Simulation summary

When the AlCl3/Rh(211) adsorption system is calculated with rev-vdW-DF2 (remark: this method missed its lab check; some starts fell apart, so it may be short-lived), the adsorbate binding energy (negative = attractive) is -3.04 eV and the formation energy relative to Al(s), HCl(g) and H2(g) is -6.04 eV.
We ran r2SCAN+rVV10 on PH3 on clean Ge(100)-p(2×2) with buckled dimers (non-dissociative adsorption, θ = 0.78 nm⁻²) (remark: this method missed its lab check) and found that its electronic adsorption energy ΔE_ads, exothermic negative is -1.04 eV.
We ran r2SCAN+rVV10 on HCOOH adsorbed on Si(111)-(1×1)-H with monolayer H termination of the top Si atoms (non-dissociative adsorption, θ = 0.87 nm⁻²) (remark: not checked against measurements) and found that its electronic adsorption energy ΔE_ads, exothermic negative is -0.19 eV.
We ran RPBE//rev-vdW-DF2 on CH2CO adsorbed on Mo(111) (remark: the same calculation in rev-vdW-DF2 missed its lab check) and found that its adsorbate binding energy (negative = attractive) is -1.89 eV and its energy of formation from CH4(g), H2O(g) and H2(g) is 2.06 eV.